First-principles data

the aqueous oxidation of the Zn-S bond of Zn(OH)(H2O)2-SH (a cluster model of ZnS) by Br2, 3 further explicit waters, etchant at 1 mol/L, multistep oxidation by ωB97M-V/SMD//B3LYP-D4 (remark: this method missed its lab check; in ωB97M-V/SMD it lies below a neighboring minimum, so is no barrier from that side; includes the metal's uptake of water; the metal may hold too few waters) => ΔG(TS2) vs. separated reactants (Br–Br cleavage, 2 H transfers, 25 °C) -20.8 kJ/mol
Ti–O cleavage reaction Ti(OH)3–OSi(OH)3 + HF + H3O⁺ in water (titanium silicate cluster model), pathway with the new ligand coordinating to the metal first, 3 additional explicit waters, preformed etchant complex at 1 mol/L by B3LYP-D4/C-PCM (remark: this method missed its lab check; the metal has fewer neighbors than in many solids, so may react far more easily than its film; the metal may hold too few waters; ωB97M-V's barriers on metals are below measured ones; forms with a further bridge, which can be much lower, were left out) => ΔG at 25 °C from the lower to the upper of the two points defining the ωB97M-V barrier 27.8 kJ/mol
single Ar atom on free-standing 1H-MoS2 (monolayer), two S vacancies, one per face, at the shortest possible distance by transition-state theory on HSE06-D3(BJ) on r2SCAN+rVV10 geometries (remark: not checked against measurements; bonds of the sheet break open; new bonds form within the sheet; rough, by a factor of ten or more; no tunnelling) => log10 of the through-sheet barrier-crossing rate (s⁻¹ per pore, from the gas phase at 1 bar, 25 °C) -87.3, log10 of the through-sheet barrier-crossing rate (s⁻¹ per pore, from the gas phase at 1 bar, 400 °C) -35.4
zinc-blende CdTe [F-43m], interstitial Mo by r2SCAN+rVV10 with HSE06 band edges (remark: a lower state may be missing) => ZPL (e⁻ capture at q = +2) 0.93 eV, relaxation energy for electron capture in charge state +2 0.55 eV
F atom at the [1-210]-axis symmetric tilt grain boundary on the (20-21) plane of hcp Ru, lowest-energy site, one solute atom per 0.72 nm² by r2SCAN => shortest F-Ru distance from the solute 2.12 Å, Q_Bader(F solute) -0.70 e, atomic volume of the F solute (Voronoi) 14.1 Å³
transition state of the gas-phase oxidative addition Ir(Me-amd)(CO)2 + SiH2Cl2 → IrH(Me-amd)(SiHCl2)(CO)2, singlet path; Me-amd: N,N'-dimethylacetamidinate by ωB97X-D3(BJ) => imaginary frequency ν‡ (absolute value) 137 1/cm, Hirshfeld group charge Q of the atoms originating from the first reactant 0.15 e
an O vacancy near the interface of Al2O3 on Si(001), 6.7 Å into the amorphous Al2O3 from interface 1, the upper (001) face of Si against Al2O3, total charge +1, reaction: H in the O vacancy → the vacancy + H on a nearby anion by r2SCAN (remark: one path at one site in one model; only H's modes are counted; not checked against measurements) => ΔZPE of the forward barrier for H -0.090 eV, zero-point vibrational energy (ZPVE) correction to the forward barrier height, deuterium case -0.064 eV, zero-point shift of the backward barrier, protium -0.142 eV, ZPE correction to the reverse activation energy (D) -0.101 eV, ZPE correction to the reaction energy (H) 0.053 eV, change in reaction energy due to zero-point energy, deuterated 0.037 eV
gas-phase SiH3I···AlH3 adduct formed prior to ligand exchange to SiH4 and AlH2I, S = 0 by r2SCAN-D4//ωB97X-D3(BJ) (remark: not checked against measurements) => relative enthalpy at 298 K (vs. separated reactants) -35.3 kJ/mol
initially bare Ag(111), after adsorbing 4.6 Br per nm², 0.86 nm² cell by RPBE//r2SCAN+rVV10 (remark: r2SCAN+rVV10 missed its lab check on level shifts) => work function Φ 5.25 eV, work function shift with respect to the unmodified surface 0.99 eV
the aqueous cleavage of the Zn-O bond of Zn(OH)(H2O)2-OGa(OH)2(H2O) (a cluster model of an oxide of In, Ga, Zn or Sn, such as IGZO or ITO) by H3PO4, 3 further explicit waters, etchant at 1 mol/L, a path on which the metal first binds the new group by LC-ωPBE-D3(BJ)/SMD//B3LYP-D4 (remark: this method missed its lab check; includes the metal's uptake of water; the metal may hold too few waters; forms with a further bridge, which can be much lower, were left out) => G(reactant complex) − G(separated reactants) at 25 °C -49.4 kJ/mol, ΔG‡(TS1) vs. separated reactants (Zn–O formation, 25 °C) -38.3 kJ/mol, ΔG(separated reactants → intermediate) at 25 °C, with the bond still intact and a new ligand other than water on the metal -69.8 kJ/mol, relative Gibbs energy of the post-reaction complex (25 °C, separated reactants as zero) -59.3 kJ/mol
hydroxylated monoclinic HfO2(-111), with 2.3 terminal OH and 2.3 bridging OH per nm², band of the O-H stretch of hydrogen-bonded OH bonded to two Hf (one mode per cell) at the reacting site after the step O-H* + RuCp2 → O-Ru(C5H5)* + CpH, 1.3 nm² cell by PBEsol (remark: not checked against measurements; the product may have lower forms) => infrared intensity I⊥ (per cell, field perpendicular to the surface plane) 28 km/mol
c-silicon, tellurium–tellurium complex (Te_Si–Te_Si), net magnetization 0 μB (q = +2), 1 μB (q = +1) by DD-r2SCAN (remark: it has rearranged away from the named sites; such values missed their lab check) => FWHM at 0 K of the luminescence from electron capture by a centre of charge +2 0.05 eV, FWHM at 0 K of the luminescence from hole capture by a centre of charge +1 0.06 eV